DFT results

Formula & Space group & Case & Theory & Remark & Result \\
\hline
PdCuZnAl & F-43m & (110) surface, 8.4 Å film & BEEF-vdW & - & mean density of states in a window of roughly ±0.2 eV centred on E_F 0.347 states/eV per atom \\
TiCoSn & Pnma & (100) surface, 12.4 Å film & r²SCAN & - & mean density of states in a window of roughly ±0.2 eV centred on E_F 0.572 states/eV per atom \\
La3Zn2Al & P4/mmm, tetragonal & (110) face, 5.2 Å film & HSE06 & doubtful & mean density of states in a window of roughly ±0.2 eV centred on E_F 0.597 states/eV per atom \\
gallium antimonide & I-4m2, tetragonal & (100) face, 10.9 Å film & PBEsol & - & mean density of states in a window of roughly ±0.2 eV centred on E_F 0.366 states/eV per atom \\
MgTi & P4/nmm, tetragonal & (101) face, 16.4 Å film & PBEsol & - & mean density of states in a window of roughly ±0.2 eV centred on E_F 0.785 states/eV per atom \\
IrPd5 & P-6m2, hexagonal & (11-20) face, 6.8 Å film & r2SCAN+SOC & - & mean density of states in a window of roughly ±0.2 eV centred on E_F 1.737 states/eV per atom \\
Fe3Co2Ni & P4mm, tetragonal & (110) face, 6.9 Å film & PBEsol & - & mean density of states in a window of roughly ±0.2 eV centred on E_F 1.169 states/eV per atom; electron spin polarization in an energy window around E_F -54.05 %; largest atomic spin magnetic moment 2.904 μ_B \\
HfMoAs & P-62m, hexagonal & (10-10) face, 18.3 Å film & r²SCAN & - & mean density of states in a window of roughly ±0.2 eV centred on E_F 0.487 states/eV per atom \\
ScRhPtIn & - & (100) film, about 11 Å thick, with Ga for the outermost In & r²SCAN & - & mean density of states in a window of roughly ±0.2 eV centred on E_F 0.425 states/eV per atom \\
Ni2SnSb & Pmmn, orthorhombic & - & MS1 & - & mean density of states in a window of roughly ±0.2 eV centred on E_F 0.500 states/eV per atom \\
211 MAX phase Ta2AlC & - & (10-10) face, 10.6 Å film & r2SCAN+SOC & - & mean density of states in a window of roughly ±0.2 eV centred on E_F 0.412 states/eV per atom \\
Y5IrZn4 & P4/mmm, tetragonal & (110) face, 9.9 Å film & HSE12 & - & mean density of states in a window of roughly ±0.2 eV centred on E_F 0.555 states/eV per atom \\
Y3PtAl3Si2 & P-62m, hexagonal & (10-10) face, 11.8 Å film & LDA & doubtful & mean density of states in a window of roughly ±0.2 eV centred on E_F 0.338 states/eV per atom \\
BaCuSn2 & Cmcm & - & vdW-DF-C09 & - & mean density of states in a window of roughly ±0.2 eV centred on E_F 0.423 states/eV per atom \\
Ca5Ag4Zn & - & (101) surface slab, about 7 Å thick ({510} on the underlying cubic axes), with Cu for the outermost Ag & r²SCAN & - & mean density of states in a window of roughly ±0.2 eV centred on E_F 0.580 states/eV per atom \\
RhPt5 & P4/mmm, tetragonal & - & r²SCAN & - & mean density of states in a window of roughly ±0.2 eV centred on E_F 1.711 states/eV per atom \\
TaNb2Ru5 & Pbam & (100) surface, 8.1 Å film & HISS & - & mean density of states in a window of roughly ±0.2 eV centred on E_F 0.413 states/eV per atom \\
SrIrSi & P4/nmm, tetragonal & (100) face, 6.1 Å film & r²SCAN & - & mean density of states in a window of roughly ±0.2 eV centred on E_F 0.431 states/eV per atom \\
IrAg2Zn8 & Immm, orthorhombic & (010) face, 10.1 Å film & r2SCAN+SOC & doubtful & mean density of states in a window of roughly ±0.2 eV centred on E_F 0.296 states/eV per atom \\
Y2Pd2In & P4/mbm, tetragonal & (100) face, 15.3 Å film & optB86b-vdW & - & mean density of states in a window of roughly ±0.2 eV centred on E_F 0.625 states/eV per atom \\
SrScP & P4/nmm, tetragonal & (100) face, 10.4 Å film & MS1 & - & mean density of states in a window of roughly ±0.2 eV centred on E_F 0.775 states/eV per atom \\
Nb4W3Mo4 & C2/m, monoclinic & (110) face, 4.4 Å film & HISS & - & mean density of states in a window of roughly ±0.2 eV centred on E_F 0.773 states/eV per atom \\
Ta5Pd & Cmmm, orthorhombic & (100) face, 9.2 Å film & WC & - & mean density of states in a window of roughly ±0.2 eV centred on E_F 1.127 states/eV per atom \\
Mn2Co3Al & Cmmm, orthorhombic & (100) face, 7.9 Å film & HSE06 & - & mean density of states in a window of roughly ±0.2 eV centred on E_F 0.314 states/eV per atom; electron spin polarization in an energy window around E_F 9.51 %; largest atomic spin magnetic moment 3.900 μ_B \\
Mn6Co5Pt & Immm, orthorhombic & (001) face, 18.2 Å film & HISS & doubtful: the cells may be in different spin or electronic states, so their differences needn't come from the stated change & mean density of states in a window of roughly ±0.2 eV centred on E_F 0.364 states/eV per atom; electron spin polarization in an energy window around E_F -35.84 % \\
Hf2CuGe2 & C2/m, monoclinic & (001) face, 8.6 Å film & TASK & - & mean density of states in a window of roughly ±0.2 eV centred on E_F 0.410 states/eV per atom \\
Cu3In & I4/mmm & - & r2SCAN+SOC & - & mean density of states in a window of roughly ±0.2 eV centred on E_F 0.264 states/eV per atom; ⟨v_F⟩ 12.79 10⁵ m/s \\
Zr2VN2 & C2/m, monoclinic & (110) face, 4.1 Å film & r²SCAN & - & mean density of states in a window of roughly ±0.2 eV centred on E_F 0.531 states/eV per atom \\
CuGeAsSe & R3m, rhombohedral & (11-20) face, 5.9 Å film & r²SCAN & doubtful & mean density of states in a window of roughly ±0.2 eV centred on E_F 0.456 states/eV per atom \\
Sc3Se2S2 & C2/m & (110) surface, 7.0 Å film & r2SCAN-L & - & mean density of states in a window of roughly ±0.2 eV centred on E_F 0.373 states/eV per atom \\
MgScS2 & R-3m, rhombohedral & (11-20) face, 7.2 Å film & HSE06 & - & mean density of states in a window of roughly ±0.2 eV centred on E_F 0.550 states/eV per atom \\
platinum ditelluride & C2/m, monoclinic & nanosheet, 3 layers & GAM & - & mean density of states in a window of roughly ±0.2 eV centred on E_F 0.260 states/eV per atom \\